First-principles data

| Crystal | System | Method | Remark | Co 2p3/2 relative binding energy (substrate line set to zero) [eV] |
|---|---|---|---|---|
| bare Co(0001) surface | surface Co atom (bonded to 9 Co, and to Ru of the adsorbate; level with the adsorbate-free surface's top heavy atom; one of 3 alike) beside intact adsorbed RuCp2, areal coverage of 1.19 per square nanometer | RPBE ΔSCF on r2SCAN+rVV10 geometries | its lab check passed, but had no case like this; partly dissociated, with a bond stretched by over 18%; at best metastable, as a reacted form is lower; about the mean of a spin-split line | -0.04 |